r2SCAN predicts that Y5Ni2Sb (space group I4/mcm) has an electrons outside the atoms per formula unit of 0.12.
r2SCAN predicts that Mg14HfSn (space group Amm2) has an electrons outside the atoms per formula unit of 0.47.
r2SCAN predicts that Ti8Si (space group I4/mmm) has an electrons outside the atoms per formula unit of 0.07.
r2SCAN predicts that Y20Ge12C (space group P2/m) has an electrons outside the atoms per formula unit of 0.65.
r2SCAN predicts that Y8C3NSe3 (space group R-3m) has an electrons outside the atoms per formula unit of 0.34.
r2SCAN predicts that Ti6NiRh (space group I4/mmm) has an electrons outside the atoms per formula unit of 0.42.
r2SCAN predicts that Sc8Zr4In (space group C2/m) has an electrons outside the atoms per formula unit of 0.07.
r2SCAN predicts that YPd3Al9 (space group R32) has an electrons outside the atoms per formula unit of 0.49.
r2SCAN gives Ba6Sr2Pt (space group Fm-3m) an electrons outside the atoms per formula unit of 0.10.
r2SCAN predicts that SrCa8Ir2 (space group C2/m) has an electrons outside the atoms per formula unit of 0.49.
r2SCAN gives Y3PtO (space group Cmcm) an electrons outside the atoms per formula unit of 0.13.
r2SCAN predicts that Sc5Si3 (space group P63/mcm) has an electrons outside the atoms per formula unit of 0.22.
r2SCAN gives Y12Pd6Bi (space group Im-3) an electrons outside the atoms per formula unit of 0.46.
r2SCAN+rVV10 gives Ba8PdAu3 (space group R-3m) an electrons outside the atoms per formula unit of 0.04.